Simulation summary

GGA-PBEsol predicts that InGaAlP3 [Cc] has an aggregate shear-wave velocity VS of 3.320 km/s, a Debye temperature from elastic constants of 393.7 K and a harmonic mean of the directional hole effective masses of 0.242 m₀.

r²SCAN gives Ti2W5 [R-3m] an average volume per atom of 16 Å3/atom.

PBEsol+DMFT predicts that La2Cr2O3Se2 [I4/mmm] (remark: not the ground state) has a largest long-lived d-shell local moment in the paramagnetic state of 3.834 μ_B and a max. d-shell μ_inst of 3.903 μ_B.

PBEsol+DMFT predicts that Ni3S [Cmcm] (biaxially strained by +3% in the (001) plane) has a largest long-lived d-shell local moment in the paramagnetic state of 0.249 μ_B, a max. d-shell μ_inst of 1.009 μ_B and a quasiparticle mass enhancement 1/Z of 1.908.

SevenNet-0 (machine-learned potential) predicts that BiTeO [I4/mmm] (remark: doubtful: it relaxed to a cell whose proportions differ from the given one's by over 8%) has a lowest Γ-point phonon frequency excluding acoustic modes (imaginary reported as negative) of 47.05 cm^-1.

GGA-PBEsol gives In2ScAl2N5 [R3m] (fixed In2GaAl2N5 cell) (remark: doubtful) an orientationally averaged electronic relative permittivity εr,∞ of 6.261 and an isotropically averaged refractive index n(λ → ∞) of 2.502.

r2SCAN+D3(BJ) predicts that Na2HgCl4 (sodium tetrachloromercurate) [Cmmm] has a calculated E_gap of 2.9 eV.

HSE gives HgIn2SeTe3 [P1] a theoretical density of 6.108 g/cm³, an average nearest-neighbor distance of 2.716 Å, a unit cell dimension a of 6.266 Å, a b lattice parameter of 6.277 Å, a lattice parameter c of 7.558 Å and a mean bond length between the In site and its 4 nearest neighbours of 2.762 Å.

rVV10 predicts that NbWS4 [P2/m] has a near-Fermi-level density of states (DOS, window half-width ≈ 0.4 eV) of 0.502 states/eV per atom and a highest phonon frequency at q = 0 for the cell used in the calculation of 381.1 cm^-1.

GGA-PBEsol gives Nd2PtCu [Amm2] a theoretical density of 10.17 g/cm³, an average nearest-neighbor distance of 2.825 Å, a unit cell dimension a of 4.339 Å, a b lattice parameter of 3.896 Å, a lattice parameter c of 10.57 Å and a mean bond length between the Nd site and its 7 nearest neighbours of 3.005 Å.

optB88-vdW predicts that BaAgZn2 [Fm-3m] has a near-Fermi-level density of states (DOS, window half-width ≈ 0.2 eV) of 0.843 states/eV per atom and a ⟨vF⟩ of 4.394 10⁵ m/s.

r²SCAN gives Be3Zn3S5Se [P3m1] (biaxially strained by +2% in the (0001) plane) a static relative permittivity of 9.

DFT-LDA gives LiTaTe2 [P6_3/mmc] a lowest Γ-point phonon frequency excluding acoustic modes (imaginary reported as negative) of 34.28 cm^-1.

r²SCAN gives CaSn2S3 [I4/mmm] an E_f of -1.1 eV atom⁻¹.

rev-vdW-DF2 gives Ta2V3 [Fmmm] (pressure: 8 GPa) a near-Fermi-level density of states (DOS, window half-width ≈ 0.2 eV) of 1.322 states/eV per atom.

HSE predicts that AlHf4N4 [I4/m] (on the lattice of ScHf4N4) has a calculated E_gap of 0.0 eV.

PET-OMAD-S (machine-learned potential) gives TiSiO4 [Cmmm] (at 20 GPa) a mean phonon thermal conductivity κph at a temperature of 300 K of 43.09 W/(m K) and a direction-averaged lattice contribution to the thermal conductivity at 300 K with every element isotopically pure of 43.73 W/(m K).

GGA-PBEsol gives LiLa2CuO2S2 [P-4m2] (biaxially strained by +1.6% in the (100) plane) (remark: without LO-TO splitting) a maximum zone-center phonon frequency (no LO-TO splitting) of 476 cm^-1.

DFT-LDA predicts that LaCuOSe (lanthanum copper oxyselenide) [P4/nmm] has a calculated E_gap of 1.3 eV. As measured, LaCuOSe (P4/nmm) has a band gap of 2.8 eV (ZrCuSiAs type).

r²SCAN predicts that La4N2S3 [C2/c] (uniaxially strained by +1.5% along [010]) has an average volume per atom of 24 Å3/atom.

r²SCAN gives Hf2WN3 [Immm] a theoretical density of 14.52 g/cm³, an average nearest-neighbor distance of 2.205 Å, a unit cell dimension a of 3.126 Å, a b lattice parameter of 4.463 Å, a lattice parameter c of 9.555 Å and a mean bond length between the W site and its 6 nearest neighbours of 2.258 Å.

DFT-LDA gives Pb3SeTe2 [Immm] (-1% biaxial strain in the (001) plane) a calculated smallest direct gap of 0.354 eV.

GGA-PBEsol gives Al4PAsSb2 [Amm2] (remark: doubtful) a static relative permittivity of 13.

GGA-PBEsol gives AlNi [R-3m] a calculated E_gap of 0.0 eV. In the lab, AlNi (CsCl structure, Pm-3m) shows a band gap of 0 eV (metallic, no gap).

r2SCAN+D3(BJ) predicts that IBrCl2 [P-1] (at 4 GPa) has a lowest Γ-point phonon frequency excluding acoustic modes (imaginary reported as negative) of 57.26 cm^-1.

r²SCAN gives YNiIn2 [Cmcm] an E_f of -0.5 eV atom⁻¹.

r²SCAN gives BaCoNiAs2 [I-4m2] (fixed BaCoNiP2 cell) a lowest Γ-point phonon frequency excluding acoustic modes (imaginary reported as negative) of 113.4 cm^-1.

r2SCAN+D4 gives Al5N2SbP2 [Cm] (remark: doubtful: it includes the strain energy of another functional's geometry) an E_f of -0.7 eV atom⁻¹.

WC predicts that Y2C [Cmcm] has a calculated E_gap of 0.0 eV. In experiments on Y2C (R-3m), the band gap is 0 eV (metallic, no gap).

GGA-PBEsol predicts that NiSb2 [Pnnm] has an electron-phonon coupling parameter of 0.279 and a mean free path le of conduction electrons at 300 K of 11.62 nm.

r²SCAN predicts that ScTlSnBr6 [P312] (-0.75% uniaxial strain along [1-100]) (remark: without LO-TO splitting) has a maximum zone-center phonon frequency (no LO-TO splitting) of 227 cm^-1.

GGA-PBEsol predicts that RuNiAgAl2 [I4mm] has an E_f of -0.4 eV atom⁻¹.